Computed values

AgEuFSe (101) (space group P4/nmm, tetragonal), 11.1 Å thin film by SevenNet-l3i5 (machine-learned potential) -> surface energy σ 0.49 J/m²
GdO2 (010) (space group C2/m, monoclinic), 5.8 Å thin film by r2SCAN meta-GGA -> surface energy σ 1.38 J/m²
BiK2Rb (11-20) (space group P-6m2, hexagonal), 15.4 Å thin film by GAM (remark: doubtful) -> E_vac − EF 2.77 eV
Rb2S6Tb3Tl (space group C2/m, monoclinic) by r2SCAN meta-GGA -> calculated band gap Eg 1.29 eV
CaCu2Zn2 (space group I4/mmm), (100) surface, 8.2 Å film by SevenNet-0 (machine-learned potential) -> surface energy σ 0.77 J/m²
CaSe8Y6 (space group Fm-3m, cubic), neutral vacancy on the yttrium sublattice, 60 atoms per supercell, pure elements as reference by HSE06 hybrid DFT (remark: doubtful: it includes the strain energy of another functional's geometry) -> formation energy E_f 0.98 eV
Co2Fe3Pd (110) (space group P4/mmm, tetragonal), 7.7 Å thin film by rMS-RPBEl -> E_vac − EF 4.62 eV
Cl4CsH2Rb (100) (space group I422, tetragonal), 3.6 Å thin film by SG4 -> calculated direct band gap 5.297 eV
MoNbSe3Te (space group P-3m1, trigonal), antimony atom occupying a tellurium lattice site, 1 in every 6 substituted by r²SCAN+SOC -> density of electronic states g(E) within roughly 0.4 eV on either side of the Fermi level 0.442 states/eV per atom
ordered Hf0.5Ti0.5Ag (space group P4mm, tetragonal), niobium atom occupying a hafnium lattice site, 1 in every 8 substituted by r²SCAN+D3(BJ)-ATM+SOC (remark: doubtful: it includes the strain energy of another functional's geometry) -> substitution energy E_sub 0.72 eV
AsSn2Te (space group P-3m1, trigonal), chlorine atom occupying a tellurium lattice site (site 2 of 2), 1 in every 9 substituted by HSE06 hybrid DFT -> density of electronic states g(E) within roughly 0.4 eV on either side of the Fermi level 0.353 states/eV per atom
In3Sb3Sc10 (space group P-62m, hexagonal) by r2SCAN meta-GGA -> unit-cell edge length a 8.415 Å, c lattice constant 6.087 Å
TaTe8V3 (space group R-3m, rhombohedral), two-dimensional crystal, thickness 1 layer by DFT-LDA -> density of electronic states g(E) within roughly 0.2 eV on either side of the Fermi level 0.626 states/eV per atom, DOS spin polarization near EF 38.31 %, maximum local spin moment 1.194 μB
Mg4CuGa (space group C2/c), (001) surface, 9.5 Å film by DFT-LDA -> E_vac − EF 3.39 eV
GeMg4O8Si (space group F-43m, cubic) by DD-r²SCANH -> calculated band gap Eg 7.81 eV
NiSc (110) (space group Pm-3m, cubic), 8.8 Å thin film by DFT-LDA -> E_vac − EF 3.67 eV
AsFeO6Sr2 (space group I4/m, tetragonal) by DFT (PBEsol) (remark: not the ground state) -> maximum local spin moment 3.833 μB
S4SeSn2TeTi (space group Cm, monoclinic) by DFT-LDA -> density of electronic states g(E) within roughly 0.4 eV on either side of the Fermi level 0.222 states/eV per atom
Ir2MgSn2 (0001) (space group P-3m1, trigonal), 10.8 Å thin film by HSE06 hybrid DFT -> E_vac − EF 4.71 eV
Mg4Sr (110) (space group I4/m, tetragonal), 5.1 Å thin film by r2SCAN meta-GGA -> density of electronic states g(E) within roughly 0.2 eV on either side of the Fermi level 0.570 states/eV per atom
In2N4ScY (110) (space group P4mm, tetragonal), 9.4 Å thin film by DFT-LDA -> E_vac − E_CBM 3.51 eV
AsCoHf (space group Pnma, orthorhombic) by HSE06 hybrid DFT -> calculated band gap Eg 0.00 eV
LaRuSn (space group C2/m, monoclinic) by r²SCAN+SOC (remark: doubtful: it includes the strain energy of another functional's geometry) -> formation energy from the elements -0.63 eV/atom
K2N6NiO12Sr (space group Fm-3, cubic), neutral vacancy on the nitrogen sublattice, supercell size: 44 atoms by r2SCAN meta-GGA -> mean outward displacement of first-shell atoms from the defect site -0.553 Å, largest displacement magnitude among host-lattice atoms 1.073 Å